We ran SCAN+rVV10 on MoVS4 (Cm) and found that its E_f is -1.02 eV atom⁻¹. We ran GGA-PBEsol on a substitutional Au impurity at the vanadium site (12-fold site) in V5Se4 (No. 87) (1/15 substitution) and found that its ΔE_sub is 2.14 eV. We ran r²SCAN on the Mg2HfO4(100) surface (No. 12) (5.3 Å thick film) and found that its surface energy per unit area is 0.84 J m⁻². When a substitutional F impurity at the O site (site 2 of 6) in MgScTaO5 (No. 38) (1/30 substitution) is calculated with HSE, the unit-cell parameter a is 10.25 angstrom, the cell parameter along the b axis is 3.904 angstrom, the c lattice constant is 10.16 angstrom, the average bond length at the dopant site (4 nearest neighbors) is 2.310 angstrom and the volume change per atom is 0.876 %.